[r2SCAN] Cu2HgSnSe2Te2 (space group Fmm2): lattice parameter a = 8.584 angstrom, lattice constant b = 8.607 angstrom, cell length c = 11.90 angstrom, density ρ = 6.494 g/cc, avg. NN distance r_NN = 2.534 angstrom, mean separation ⟨d⟩ between mercury and its 4 closest neighbors = 2.775 angstrom
[r2SCAN+D3(BJ)] Fe2Te (space group P-3m1), Ru incorporated on the Fe sublattice (10-fold site), sublattice concentration 1/16: lattice parameter a = 4.165 angstrom, cell length c = 7.563 angstrom, ⟨d_NN⟩ (dopant site, 10-fold coordination) = 2.681 angstrom, ΔV_atom/V_atom = -0.329 %
[r2SCAN] HfTi2N (space group Cmmm): lattice parameter a = 4.600 angstrom, lattice constant b = 8.458 angstrom, cell length c = 3.047 angstrom, density ρ = 8.075 g/cc, avg. NN distance r_NN = 2.110 angstrom, shortest nearest-neighbor distance = 2.047 angstrom
[r2SCAN] Mo2Si5C7 (space group R3m), P incorporated on the Si sublattice (site 4 of 5), 20% P doping: lattice parameter a = 3.076 angstrom, cell length c = 55.87 angstrom, ⟨d_NN⟩ (dopant site, 4-fold coordination) = 1.850 angstrom, ΔV_atom/V_atom = -1.098 %
[r2SCAN] CsRbSnI6 (space group F-43m), Fe substituting for Sn, 1 in 4: lattice parameter a = 11.68 angstrom, ⟨d_NN⟩ (dopant site, 6-fold coordination) = 2.768 angstrom, ΔV_atom/V_atom = -2.432 %
[r2SCAN] ordered Si0.5Ge0.5 (space group P21/m), As incorporated on the Ge sublattice (next to 1 Ge and 3 Si), 6.25% As doping: lattice parameter a = 5.544 angstrom, lattice constant b = 3.918 angstrom, cell length c = 7.841 angstrom, ⟨d_NN⟩ (dopant site, 4-fold coordination) = 2.451 angstrom, ΔV_atom/V_atom = -0.212 %
[r2SCAN] vysotskite (palladium monosulfide), Mo incorporated on the Pd sublattice (site 3 of 3), sublattice concentration 1/16: lattice parameter a = 6.482 angstrom, cell length c = 6.694 angstrom, ⟨d_NN⟩ (dopant site, 4-fold coordination) = 2.458 angstrom, ΔV_atom/V_atom = 1.128 %
[PBEsol] Cd2HgS3 (space group Cm): lattice parameter a = 15.24 angstrom, lattice constant b = 4.139 angstrom, cell length c = 9.829 angstrom